r2SCAN+rVV10 run on fluorite-type NiSi2 (110) on hexagonal Mo2GaC (0001) finished: work per unit area to separate the interface into two free surfaces = 4.34 J/m^2, shortest nearest-neighbor distance across the interface = 2.48 angstrom, V_CPD = -0.07 eV
r2SCAN+rVV10 run on orthorhombic YFeO3 (001) on cubic AgCl (110) finished: work per unit area to separate the interface into two free surfaces = 1.20 J/m^2, shortest nearest-neighbor distance across the interface = 2.26 angstrom, interface dipole = -0.67 eV
r2SCAN+rVV10 run on Au(111) on V-ended VB2(0001) (aluminium diboride structure) finished: reversible work per unit area to separate the interface into two free surfaces = 4.23 J/m^2, Young's contact angle = 0 degrees, interface spacing = 2.10 angstrom
r2SCAN+rVV10 run on hexagonal BN (0001) on orthorhombic BaGeO3 (001) finished: work per unit area to separate the interface into two free surfaces = 0.36 J/m^2, shortest nearest-neighbor distance across the interface = 2.67 angstrom, interface dipole = -0.05 eV
r2SCAN+rVV10 run on 2L-Ta2AgS4 (remark: this method failed a lab check: work of separation) finished: energy per unit area required to separate the layers = 0.402 J/m^2
r2SCAN+rVV10 run on monoclinic Nb2Se3 (10-1) on orthorhombic As2O5 (101) (remark: this method failed a lab check: work of separation) finished: work per unit area to separate the interface into two free surfaces = 0.81 J/m^2
r2SCAN+rVV10 run on B-ended Ta2B (001) covered by RuAl (110) (remark: this method failed its lab check) finished: reversible work per unit area to separate the interface into two free surfaces = 4.76 J/m^2, effective work of adhesion min(W_sep, 2γ_metal) = 4.76 J/m^2, Young's contact angle = 40 degrees
r2SCAN+rVV10 run on R-3c PrAlO3(0001) on P63/mmc WS2(0001) finished: work per unit area to separate the interface into two free surfaces = 0.39 J/m^2, shortest nearest-neighbor distance across the interface = 2.87 angstrom, interface dipole = 0.01 eV